[r2SCAN] orthorhombic Cu7Si2 (Cmcm): mean atomic volume = 12 Å^3/atom
[r2SCAN] triclinic Ca4O12Sn3Ti (P-1): mean atomic volume = 12 Å^3/atom
[r2SCAN+rVV10] trigonal Al2Hf2N5Rb (P-3m1): mean atomic volume = 13 Å^3/atom
[r2SCAN+rVV10] triclinic CsHf5S12Sc17Se24 (P1): mean atomic volume = 24 Å^3/atom